Simulation summary

[r2SCAN on r2SCAN+rVV10 geometries] gaseous tetrakis(dimethylamido)titanium (Ti(NMe2)4), C atom (bonded to 3 H and N; one of 8 alike), free molecule: Bader charge of C (ground state) = 0.41 e, Bader charge of C (with the core hole, counting its charge) = -0.73 e, range of the initial-state C 1s shifts over the like atoms (highest less lowest) = 0.11 eV
[r2SCAN on r2SCAN+rVV10 geometries] bare α-Al2O3(0001), C atom (in C2H6N; bonded to 3 H and N; one of 2 alike) of reacted Ta(NMe2)5 (split into C8H24N4Ta (on Al and O) and C2H6N (on Al)), coverage 0.73 per nm² (remark: other products may be lower): Bader charge of C (ground state) = 0.47 e, Bader charge of C (with the core hole, counting its charge) = -0.73 e, adsorbate's gain of Bader electrons with the core hole (which overstates the charge transfer) = 0.10
[r2SCAN on r2SCAN+rVV10 geometries] (101) face of alpha-cristobalite SiO2 carrying 4.9 hydroxyls per square nanometre as single silanols, C atom (in C4H11OSi; bonded to 3 H and Si; one of 2 alike) of the adsorbed product of the step O-H* + SiMe3(OEt) → O-SiMe2(OEt)* + CH4, coverage 0.61 × 10¹⁴ cm⁻² (remark: the product may have lower forms): Bader charge of C (ground state) = -0.81 e, Bader charge of C (with the core hole, counting its charge) = -1.42 e, adsorbate's gain of Bader electrons with the core hole (which overstates the charge transfer) = 0.07, range of the initial-state C 1s shifts over the like atoms (highest less lowest) = 0.22 eV
[r2SCAN on r2SCAN+rVV10 geometries] bare Ru(0001), C atom (bonded to 3 H and C) of intact adsorbed EtSH, coverage 0.99 per nm² (remark: at best metastable, as a reacted form is lower): Bader charge of C (ground state) = 0.03 e, Bader charge of C (with the core hole, counting its charge) = -1.13 e, adsorbate's gain of Bader electrons with the core hole (which overstates the charge transfer) = 0.49
[r2SCAN on r2SCAN+rVV10 geometries] pristine (0001) facet of hexagonal-phase La2O3, C atom (in C2H3O2; bonded to 3 H and C) of reacted acetic acid (split into C2H3O2 (on La) and H (on O)), coverage 0.83 × 10¹⁴ cm⁻² (remark: other products may be lower): Bader charge of C (ground state) = -0.02 e
[r2SCAN on r2SCAN+rVV10 geometries] (111) surface of iridium with 25% of its fcc hollows occupied by oxygen in a 2×2 superstructure, C atom (in CO; bonded to O, and to Ir of the surface) of reacted CoCp(CO)2 (split into C6H5CoO (on Ir) and CO (on Ir)), coverage 0.98 × 10¹⁴ cm⁻² (remark: other products may be lower): Bader charge of C (ground state) = 1.00 e, Bader charge of C (with the core hole, counting its charge) = 0.31 e, adsorbate's gain of Bader electrons with the core hole (which overstates the charge transfer) = 1.13
[r2SCAN on r2SCAN+rVV10 geometries] gaseous tris(ethylcyclopentadienyl)yttrium (Y(EtCp)3), C atom (bonded to 3 C and Y; one of 3 alike), isolated molecule: Bader charge of C (ground state) = -0.17 e, Bader charge of C (with the core hole, counting its charge) = -1.28 e
[r2SCAN on r2SCAN+rVV10 geometries] bare, unpassivated (001) surface of the C54 polymorph of TiSi2, C atom (bonded to 3 H and Si; one of 3 alike) of intact adsorbed SiMe3Cl, coverage 0.64 × 10¹⁴ cm⁻² (remark: the thin slab distorts; the surface is metastable, as it has a lower form; at best metastable, as a reacted form is lower; a charge-transfer final state, so the main line may lie higher): Bader charge of C (with the core hole, counting its charge) = -1.47 e, adsorbate's gain of Bader electrons with the core hole (which overstates the charge transfer) = 0.59